Computed values

- La2SnSe5 in Pbam: hybrid DFT (HSE06) calculated band gap 0.00 eV [lab value: La2SnSe5 (phase not stated): optical gap = 1.65 eV]
- Mg1 Mn1 Se2 in P-4m2, tetragonal: hybrid DFT (HSE06) calculated band gap 2.56 eV